With GAM, we obtain for the (10-10) surface of Yb3AuIn3Ge2 (P-62m) (6.3 Å film) a density of states within about 0.2 eV of the Fermi level of 0.941 states/eV per atom.
With r2SCAN meta-GGA, we obtain for Ti4C2SbP (P-6m2) a density of states within about 0.2 eV of the Fermi level of 0.480 states/eV per atom.
Calculations on a CoNi2Zn(100) slab (I4/mmm) (3.5 Å film) with DFT-LDA yield a density of states within about 0.2 eV of the Fermi level of 1.589 states/eV per atom, a spin polarisation near the Fermi level of -71.39 % and a largest spin moment on one atom of 1.677 μB.
Calculations on a Ti2GaC(11-20) slab (R-3m) (7.6 Å film) with r²SCAN+SOC yield a density of states within about 0.2 eV of the Fermi level of 0.648 states/eV per atom.
With DFT (PBEsol), we obtain for the (11-20) surface of WCr3Al2C2 (P3m1) (5.7 Å film) a density of states within about 0.2 eV of the Fermi level of 0.805 states/eV per atom, a spin polarisation near the Fermi level of 22.28 % and a largest spin moment on one atom of 1.839 μB.
With HISS, we obtain for an YAlC(110) slab (Cmcm) (9.7 Å film) a density of states within about 0.2 eV of the Fermi level of 0.362 states/eV per atom.
With r2SCAN meta-GGA, we obtain for a CoPt4(10-11) slab (R-3m) (4.7 Å film) a density of states within about 0.2 eV of the Fermi level of 0.985 states/eV per atom, a spin polarisation near the Fermi level of -26.10 % and a largest spin moment on one atom of 2.284 μB.
Calculations on the (11-20) surface of Sc4GaGeC2 (P-6m2) (4.9 Å film) with HSE06 hybrid DFT yield a density of states within about 0.2 eV of the Fermi level of 0.092 states/eV per atom.
With rev-vdW-DF2, we obtain for the (100) surface of SrZn2Sn2 (P21/m) (4.7 Å film) a density of states within about 0.2 eV of the Fermi level of 0.491 states/eV per atom.
Calculations on the (001) surface of Ti2Ta2Nb2C3 (C2/m) (14.5 Å film) with DFT (PBEsol) yield a density of states within about 0.2 eV of the Fermi level of 0.678 states/eV per atom.
With HISS, we obtain for the (0001) surface of Pt3Pd (P63/mmc) (7.0 Å film) a density of states within about 0.2 eV of the Fermi level of 0.761 states/eV per atom.
With DFT-LDA, we obtain for a MgRuRhSi(110) slab (F-43m) (8.4 Å film) (remark: doubtful) a density of states within about 0.2 eV of the Fermi level of 0.628 states/eV per atom.
Calculations on a ZrAuGa(11-20) slab (P-6m2) (6.5 Å film) with optB88-vdW yield a density of states within about 0.2 eV of the Fermi level of 0.844 states/eV per atom.
With BEEF-vdW, we obtain for GdPt2Si2 (P4/nmm) a density of states within about 0.2 eV of the Fermi level of 0.543 states/eV per atom, a spin polarisation near the Fermi level of -12.47 % and a largest spin moment on one atom of 6.755 μB.
With DFT (PBEsol), we obtain for a Sc5Bi(010) slab (Cmmm) (13.9 Å film) a density of states within about 0.2 eV of the Fermi level of 2.092 states/eV per atom.
Calculations on a SrCuGa2Al(100) slab (I-4m2) (4.2 Å film) with MS-B86bl yield a density of states within about 0.2 eV of the Fermi level of 0.574 states/eV per atom.
With HSE06 hybrid DFT, we obtain for Mg2YAu (Cmcm) a density of states within about 0.2 eV of the Fermi level of 0.505 states/eV per atom.
With DFT (PBEsol), we obtain for a WSnS3Te(110) slab (Imm2) (10.5 Å film) a density of states within about 0.2 eV of the Fermi level of 0.348 states/eV per atom.
Calculations on Ba2CuO3 (Immm) with r2SCAN meta-GGA yield a density of states within about 0.2 eV of the Fermi level of 0.114 states/eV per atom.
With DFT (PBEsol), we obtain for a ZrPd2Al5(100) slab (I4/mmm) (4.1 Å film) a density of states within about 0.2 eV of the Fermi level of 0.664 states/eV per atom.
With DFT (PBEsol), we obtain for a film, in (110) orientation, of HfTi2Se (about 10 Å thick (on the ordered crystal's own axes), with Mn for the outermost Ti) a density of states within about 0.2 eV of the Fermi level of 0.912 states/eV per atom, a spin polarisation near the Fermi level of -3.60 % and a largest spin moment on one atom of 3.121 μB.
With DFT (PBEsol), we obtain for BaRh2In (R-3m) a density of states within about 0.2 eV of the Fermi level of 0.762 states/eV per atom, a mean Fermi velocity of 3.547 10⁵ m/s, a shear modulus (Hill average) of 27.76 GPa, a Young's modulus (Hill average) of 73.34 GPa, an elastic constant C11 of 174.5 GPa and an elastic constant C12 of 84.75 GPa.
With DFT (PBEsol), we obtain for a FeRh4Si2(0001) slab (R-3m) (19.9 Å film) a density of states within about 0.2 eV of the Fermi level of 0.585 states/eV per atom, a spin polarisation near the Fermi level of -20.78 % and a largest spin moment on one atom of 3.086 μB.
With DFT (PBEsol), we obtain for a film, in (100) orientation, of Sr4Sb2N (about 10 Å thick (on the ordered crystal's own axes), with As for the outermost Sb) a density of states within about 0.2 eV of the Fermi level of 1.060 states/eV per atom.